First-principles data

Formula; System; Theory; Remark; Result
wurtzite AlN alloyed with Y at 16.7% of the cation sites; (0001) film at +1% biaxial strain, one quasi-random Al40Y8N48 cell, lowest unconstrained path found for polarization reversal in 48 formula units; LDA; not checked against measurements; switching barrier 62.8 meV per formula unit
polar o-Hf0.5Zr0.5O2 with 9.38% of the cations replaced by Ce; stress-free, one quasi-random Zr15Hf14Ce3O64 cell, lowest unconstrained path found for polarization reversal in 32 formula units; HSE06 on r2SCAN+rVV10 geometries; "not checked against measurements; may be too low; the saddle is unconfirmed"; switching barrier 39.5 meV per formula unit
Gd-doped polar orthorhombic ZrO2 (Pca2₁) with Gd on 6.25% of cation sites and charge-compensating vacancies on 1.56% of O sites; (001) film at -2% biaxial strain, one quasi-random Zr30Gd2O63 cell, lowest unconstrained path found for polarization reversal in 32 formula units; HSE06 on r2SCAN+rVV10 geometries; not checked against measurements; switching barrier 18.6 meV per formula unit
Y-doped polar orthorhombic Hf0.5Zr0.5O2 (Pca2₁) with Y on 6.25% of cation sites and charge-compensating vacancies on 1.56% of O sites; (111) film at -2% biaxial strain, one quasi-random Hf15Zr15Y2O63 cell, uniform polarization reversal with oxygen crossing the cation planes, through Pbcm; PBEsol; not checked against measurements; "switching barrier 136.7 meV per formula unit; energy of the reversed state relative to the start, with the dopants left in place 9.4 meV per formula unit; spontaneous polarization (half the charge switched along c) 65.5 μC/cm²"
Ni-doped polar orthorhombic HfO2 (Pca2₁) with Ni on 6.25% of cation sites and charge-compensating vacancies on 3.12% of O sites; stress-free, one quasi-random Hf30Ni2O62 cell, uniform polarization reversal with the polar and spacer layers swapping roles; r2SCAN+rVV10; "not checked against measurements; another path to the same state is lower"; switching barrier 115.1 meV per formula unit
In- and Nb-codoped o-ZrO2 (Pca2₁), In at 3.12% and Nb at 3.12% of the cation sublattice; stress-free, one quasi-random Zr30InNbO64 cell, uniform polarization reversal with oxygen crossing the cation planes, through Pbcm; PBEsol; not checked against measurements; "switching barrier 133.1 meV per formula unit; energy of the reversed state relative to the start, with the dopants left in place 0.0 meV per formula unit; spontaneous polarization (half the charge switched along c) 66.5 μC/cm²"
wurtzite Ga0.75Sc0.25N alloyed with Y at 2.08% of the cation sites; stress-free, one quasi-random Ga35Sc12YN48 cell, lowest unconstrained path found for polarization reversal in 48 formula units; HSE06 on r2SCAN+rVV10 geometries; not checked against measurements; switching barrier 86.1 meV per formula unit
polar o-ZrO2 with 6.25% of the cations replaced by Ce; (111) film at -2% biaxial strain, one quasi-random Zr30Ce2O64 cell, uniform polarization reversal with the polar and spacer layers swapping roles; r2SCAN+rVV10; not checked against measurements; "switching barrier 22.2 meV per formula unit; energy of the reversed state relative to the start, with the dopants left in place 0.0 meV per formula unit; spontaneous polarization (half the charge switched along c) 53.8 μC/cm²; spontaneous polarization (normal to the film) 32.1 μC/cm²"
polar o-Hf0.5Zr0.5O2 with 12.5% of the cations replaced by Sn; stress-free, one quasi-random Hf14Zr14Sn4O64 cell, uniform polarization reversal with the polar and spacer layers swapping roles; PBEsol; not checked against measurements; "switching barrier 54.8 meV per formula unit; energy of the reversed state relative to the start, with the dopants left in place 1.0 meV per formula unit; spontaneous polarization (half the charge switched along c) 50.0 μC/cm²"
polar orthorhombic (Pca21) HfO2 with Sc on 12.5% of the cation sites and F on 6.25% of the anion sites; stress-free, one quasi-random Hf28Sc4O60F4 cell, uniform polarization reversal through the tetragonal structure; r2SCAN+rVV10; "not checked against measurements; the tetragonal structure is distorted"; "switching barrier 86.6 meV per formula unit; energy of the reversed state relative to the start, with the dopants left in place 4.6 meV per formula unit; spontaneous polarization (half the charge switched along c) 49.3 μC/cm²"
AlN (wurtzite), Mg content 16.7% and Hf content 16.7% of cation sites; stress-free, one quasi-random Al32Mg8Hf8N48 cell, uniform polarization reversal through the layered hexagonal structure; PBEsol; not checked against measurements; "switching barrier 75.2 meV per formula unit; energy of the reversed state relative to the start, with the dopants left in place -6.2 meV per formula unit; spontaneous polarization (half the charge switched along c) 115.2 μC/cm²"
wurtzite Al0.67Sc0.33N alloyed with Y at 8.33% of the cation sites; (0001) film at +2% biaxial strain, one quasi-random Al28Sc16Y4N48 cell, uniform polarization reversal through the layered hexagonal structure; r2SCAN+rVV10; not checked against measurements; "switching barrier 117.7 meV per formula unit; energy of the reversed state relative to the start, with the dopants left in place 3.1 meV per formula unit"
polar o-Hf0.5Zr0.5O2 with 6.25% of the cations replaced by Si; stress-free, one quasi-random Hf15Zr15Si2O64 cell, uniform polarization reversal through the tetragonal structure; r2SCAN; "not checked against measurements; the tetragonal structure is distorted"; "switching barrier 16.2 meV per formula unit; energy of the reversed state relative to the start, with the dopants left in place 2.1 meV per formula unit; spontaneous polarization (half the charge switched along c) 39.0 μC/cm²"
wurtzite AlN alloyed with Lu at 8.33% of the cation sites; (0001) film at 0% biaxial strain, one quasi-random Al44Lu4N48 cell, lowest unconstrained path found for polarization reversal in 48 formula units; r2SCAN+rVV10; not checked against measurements; switching barrier 78.4 meV per formula unit
wurtzite AlN alloyed with In at 16.7% of the cation sites; stress-free, one quasi-random Al40In8N48 cell, lowest unconstrained path found for polarization reversal in 48 formula units; PBEsol; not checked against measurements; switching barrier 90.7 meV per formula unit
o-ZrO2 (Pca2₁, polar); (001) film at -3% biaxial strain, lowest unconstrained path found for polarization reversal in 32 formula units; LDA; "not checked against measurements; the path passes a structure below both polar states"; switching barrier 28.4 meV per formula unit
polar orthorhombic (Pca21) ZrO2 with Ni on 3.12% of the cation sites and compensating vacancies on 1.56% of the O sites; stress-free, one quasi-random Zr31NiO63 cell, uniform polarization reversal with oxygen crossing the cation planes, through Pbcm; PBEsol; not checked against measurements; "switching barrier 134.7 meV per formula unit; energy of the reversed state relative to the start, with the dopants left in place 0.0 meV per formula unit; spontaneous polarization (half the charge switched along c) 66.1 μC/cm²"
wurtzite Al0.67Sc0.33N with In on 16.7% of the cation sites; stress-free, one quasi-random Al24Sc16In8N48 cell, lowest unconstrained path found for polarization reversal in 48 formula units; HSE06 on r2SCAN+rVV10 geometries; not checked against measurements; switching barrier 72.9 meV per formula unit
polar orthorhombic (Pca21) Hf0.5Zr0.5O2 with Ga on 6.25% of the cation sites and compensating vacancies on 1.56% of the O sites; (111) film at +1% biaxial strain, one quasi-random Hf15Zr15Ga2O63 cell, uniform polarization reversal with the polar and spacer layers swapping roles; PBEsol; not checked against measurements; "switching barrier 42.0 meV per formula unit; energy of the reversed state relative to the start, with the dopants left in place 23.9 meV per formula unit; spontaneous polarization (half the charge switched along c) 43.9 μC/cm²"
AlN (wurtzite), Ca content 12.5% and Ti content 12.5% of cation sites; stress-free, one quasi-random Al36Ca6Ti6N48 cell, uniform polarization reversal through the layered hexagonal structure; r2SCAN; not checked against measurements; "switching barrier 177.4 meV per formula unit; energy of the reversed state relative to the start, with the dopants left in place -4.2 meV per formula unit; spontaneous polarization (half the charge switched along c) 122.4 μC/cm²"
wurtzite GaN alloyed with Sc at 41.7% of the cation sites; (0001) film at 0% biaxial strain, one quasi-random Ga28Sc20N48 cell, lowest unconstrained path found for polarization reversal in 48 formula units; LDA; not checked against measurements; switching barrier 74.0 meV per formula unit
GaN (wurtzite), Zn content 12.5% and Zr content 12.5% of cation sites; stress-free, one quasi-random Ga36Zn6Zr6N48 cell, lowest unconstrained path found for polarization reversal in 48 formula units; LDA; not checked against measurements; switching barrier 92.4 meV per formula unit
Sc-doped polar orthorhombic Hf0.5Zr0.5O2 (Pca2₁) with Sc on 6.25% of cation sites and charge-compensating vacancies on 1.56% of O sites; (111) film at +1% biaxial strain, one quasi-random Hf15Zr15Sc2O63 cell, uniform polarization reversal with oxygen crossing the cation planes, through Pbcm; HSE06 on r2SCAN+rVV10 geometries; not checked against measurements; switching barrier 181.8 meV per formula unit
wurtzite AlN with Dy on 8.33% of the cation sites; stress-free, one quasi-random Al44Dy4N48 cell, lowest unconstrained path found for polarization reversal in 48 formula units; HSE06 on r2SCAN+rVV10 geometries; not checked against measurements; switching barrier 69.3 meV per formula unit
wurtzite-type Ga0.75Sc0.25N containing O at 6.25% of anion sites and charge-balancing cation vacancies at 2.08% of cation sites; stress-free, one quasi-random Ga35Sc12N45O3 cell, uniform polarization reversal through the layered hexagonal structure; HSE06 on r2SCAN+rVV10 geometries; not checked against measurements; switching barrier 253.7 meV per formula unit
Ba-doped polar orthorhombic HfO2 (Pca2₁) with Ba on 3.12% of cation sites and charge-compensating vacancies on 1.56% of O sites; (001) film at -3% biaxial strain, one quasi-random Hf31BaO63 cell, uniform polarization reversal through the tetragonal structure; HSE06 on r2SCAN+rVV10 geometries; not checked against measurements; switching barrier 98.8 meV per formula unit
Y-doped wurtzite Zn0.67Mg0.33O with Y on 8.33% of cation sites and charge-compensating vacancies on 4.17% of cation sites; stress-free, one quasi-random Zn26Mg16Y4O48 cell, uniform polarization reversal through the layered hexagonal structure; r2SCAN+rVV10; "not checked against measurements; includes an atom's hop to another site"; "switching barrier 47.6 meV per formula unit; energy of the reversed state relative to the start, with the dopants left in place 1.7 meV per formula unit"
La–Ge co-doped polar o-phase Hf0.5Zr0.5O2 (Pca2_1) with La on 6.25% and Ge on 3.12% of cation sites, compensated by vacancies on 1.56% of O sites; stress-free, one quasi-random Zr15Hf14La2GeO63 cell, lowest unconstrained path found for polarization reversal in 32 formula units; r2SCAN; not checked against measurements; switching barrier 24.1 meV per formula unit
Zn-doped polar orthorhombic Hf0.5Zr0.5O2 (Pca2₁) with Zn on 3.12% of cation sites and charge-compensating vacancies on 1.56% of O sites; stress-free, one quasi-random Zr16Hf15ZnO63 cell, lowest unconstrained path found for polarization reversal in 32 formula units; r2SCAN+rVV10; not checked against measurements; switching barrier 39.4 meV per formula unit
polar orthorhombic (Pca21) ZrO2 with Nb on 12.5% of the cation sites and compensating vacancies on 3.12% of the cation sites; stress-free, one quasi-random Zr27Nb4O64 cell, lowest unconstrained path found for polarization reversal in 32 formula units; HSE06 on r2SCAN+rVV10 geometries; not checked against measurements; switching barrier 24.4 meV per formula unit
polar orthorhombic (Pca21) ZrO2 with Gd on 6.25% of the cation sites and Ta on 6.25% of the cation sites; stress-free, one quasi-random Zr28Gd2Ta2O64 cell, lowest unconstrained path found for polarization reversal in 32 formula units; LDA; "not checked against measurements; its saddle is one of uniform reversal"; switching barrier 26.5 meV per formula unit
wurtzite AlN; (0001) film at -1% biaxial strain, lowest unconstrained path found for polarization reversal in 48 formula units; LDA; not checked against measurements; switching barrier 103.2 meV per formula unit